Computed values

| Compound | Symmetry | System | Functional | Orientationally averaged unscreened plasma frequency [eV] | (ρλ)_avg over directions [10⁻¹⁶ Ω m²] |
|---|---|---|---|---|---|
| B2 IrAl | Pm-3m | at 4 GPa | DFT-PBEsol | 4.364 | 23.38 |